Computed values

Pd₂Al₃ (P-3m1, trigonal), Pd lattice sites left vacant at random, Pd-site fraction 15%, overall site fraction 6.0/100
functional: PBEsol
typical nearest-neighbor distance d(Pd–Pd): 2.88 Å
typical distance d(Pd–Al) to the closest Al atom: 2.51 Å
typical nearest-neighbor distance d(Al–Al): 2.82 Å